## Be2Sn2As3P (C2), (11-1) surface
r²SCAN+rVV10 results
γ_surf: 1.0 J/m^2

## CuNi4Pd3(112) (P4mm, #99)
r2SCAN meta-GGA results
γ_surf: 1.7 J/m^2